{"formula": "4-atom Fe cluster on α-cristobalite SiO₂(101) with 4.9 F per 100 Å²", "case": "lowest form found, unreacted with the surface", "xc": "rev-vdW-DF2", "remark": "the same calculation in r2SCAN+rVV10 missed its lab check; rests on an intact structure that is metastable against reacting with the surface", "binding energy per atom against isolated adatoms (positive if bound) [eV]": 2.21, "energy to detach one atom as an isolated adatom [eV]": 3.57, "energy per atom relative to the bulk metal [eV]": 2.66, "binding energy per atom against free atoms (positive if bound) [eV]": 2.37, "energy to split into adsorbed clusters of 2 and 2 atoms [eV]": 3.60}
{"formula": "F at the Σ5 symmetric tilt grain boundary on the (210) plane with [001] tilt axis in fcc Au", "case": "one solute atom per 0.76 nm²", "xc": "RPBE", "remark": "only its sign in r2SCAN was checked against measurements", "Rice-Wang change in the work of separation per solute atom (negative if embrittling) (solute at its most stable site on either fracture surface) [eV]": -0.87}
{"formula": "Li at an Ru site in a-Ru₇₀Ta₃₀", "case": "mean over sites", "xc": "r²SCAN", "remark": "not checked against measurements; a learned potential made the glass; only 2 sites gave a value; sites were chosen for an easy hop of the host's atom", "binding energy to a neighbouring Ru vacancy (positive if they attract) [eV]": 0.03, "barrier to hop into a neighbouring Ru vacancy [eV]": 0.11}
{"formula": "cubic In₂O₃", "case": "C replacing O (C_O), net spin 1 μB at charge +5 and 0 μB at charge +4, in a metastable form at charge +4", "xc": "DD-r2SCAN", "remark": "it has rearranged away from the named sites; one charge is never the lowest (negative U); the same atoms are lower as another defect; an unsure charge correction; from an extrapolated curve; such barriers missed their lab check, and real ones can be far lower", "Marcus capture barrier (electron capture at charge +5) [eV]": 0.23}
{"formula": "H/Si(100)-(2×1) at 1 ML coverage (one H on each dimerized Si)", "case": "band of the antisymmetric C-H stretch of CH3 bonded to C (12 modes per cell) at the reacting site after the step Si-H* + Mo(NtBu)2(NMe2)2 → Si-Mo(NtBu)2(NMe2)* + HNMe2, 1.2 nm² cell", "xc": "rev-vdW-DF2", "remark": "the product may have lower forms", "harmonic wavenumber (intensity-weighted mean) [cm-1]": 3015}
{"formula": "a-ZrO₂/a-Al₂O₃ interface with a nearby oxygen vacancy", "case": "0.1 Å into the amorphous Al2O3 from interface 1, at a site bonded to 2 Al + 1 Zr", "xc": "HSE06", "remark": "one site in one model; includes a wider rearrangement of the stack; not converged with the cell's size; a lower structure may be missing; this method missed its lab check", "transition level above valence band of amorphous ZrO2 (+2/0) [eV]": 4.10, "transition level below conduction band of amorphous ZrO2 (+2/0) [eV]": 0.96, "transition level above valence band of amorphous Al2O3 (+2/0) [eV]": 4.15, "transition level below conduction band of amorphous Al2O3 (+2/0) [eV]": 1.29}
{"formula": "m-ZrO₂", "case": "N-La pair (N_O–La_Zr), charge +1, spin 1/2, on the O site with 3 Zr at a mean 2.09 Å, about C1 symmetry", "xc": "PBEsol on HSE06 geometries", "net spin on all the La atoms [electrons]": 0.00, "net spin on all the N atoms [electrons]": 0.69, "net spin on all the O atoms [electrons]": 0.28, "net spin on all the Zr atoms [electrons]": 0.02}
{"formula": "hafnon (HfSiO₄)", "case": "H-Ti pair (Hᵢ–Ti_Hf), charge +1, atom: Ti with 8 O at 1.91 to 2.33 Å, part of the defect", "xc": "PBEsol ΔSCF on r2SCAN geometries", "remark": "such values missed their lab check, which had only other elements", "core-level Ti 2p binding-energy shift (relative to Ti on Hf's site at charge 0) [eV]": 0.34}